DFT results

WC run on AuAg (Pm-3m, cubic) (remark: doubtful: it includes the strain energy of another functional's geometry) finished: energy relative to the P21/m phase = 36.58 meV/atom